DFT results

## amorphous In-Ga-Zn-O (In:Ga:Zn = 1:2:1), Ga atom (bonded to 4 O; 3.52 Å from the defect) at an O vacancy (charge 0; the missing O was bonded to 1 In and 3 Ga; nearest metals Ga at 1.4 Å, In at 2.0 Å, Ga at 2.3 Å, Ga at 2.6 Å and Ga at 3.5 Å)
HSE06 on r2SCAN geometries results
remark: such values missed their lab check; a learned potential made the glass
⁷¹Ga NMR quadrupolar coupling parameter C_Q: 10.7 MHz